Computed values

| formula | space group | system | theory | result |
|---|---|---|---|---|
| (100)-oriented Y$_{12}$Ag$_{5}$In surface | Immm | - | r2SCAN meta-GGA | surface energy 1.06 J/m2 |
| Ag$_{2}$SbSe$_{3}$ | Pnma | - | HSE06 hybrid DFT | calculated band gap 0.00 eV |
| Ti3VO8 | C222 | - | r2SCAN+U+rVV10 | shear modulus 52 GPa; Young's modulus 139 GPa |
| Ba3Mo2O9 | R-3c | Ta on Mo's site | the study of a defect (r2SCAN, against HSE06's band edges) | defect's formation energy in mid-gap, under the growth that favours it 0.69 eV |
| ZrTiAs | I4/mmm | - | r2SCAN meta-GGA | shear modulus 78 GPa; Young's modulus 198 GPa |
| AlZnLa₃S₇ (101̄0) | No. 173 | - | r2SCAN meta-GGA | ionization potential 5.60 eV |
| (001)-oriented Ti$_{3}$MnB$_{4}$ surface | Pmmm | - | RPBE | adsorption energy of H by RPBE -0.588 eV; adsorption energy of CO by RPBE -3.16 eV; adsorption energy of H less that of CO by RPBE 2.57 eV |
| Y$_{4}$In$_{2}$O | I4/mmm | - | r2SCAN+rVV10 | bulk modulus 73 GPa |